Calculated properties

bare monoclinic ZrO2(-111), surface Zr atom (bonded to 6 O, and to Si of the adsorbate; 1.1 Å below the adsorbate-free surface's top heavy atom) beside the adsorbed product of the step SiCl3* → SiCl2* + Cl* (earlier: Si2Cl6 dissociates at its bond to SiCl3; SiCl3 = trichlorosilyl), coverage 0.75 per nm² / HSE06 ΔSCF on r2SCAN+rVV10 geometries (remark: its lab check passed, but had no case like this; the product may have lower forms; less sure for a transition metal in a compound) / EB(Zr 3d5/2) − EB(substrate Zr 3d5/2): -0.49 eV